PBE predicts that MgTi2P2O10 [P21/c, #14] (shear strain of +2.25% between the [010] and [100] directions) has a m_h* (harmonic average over directions) of 2.766 mₑ.
PBEsol gives Y2Ni2SiTe [R3m, #160] a m_h* (harmonic average over directions) of 0.348 mₑ.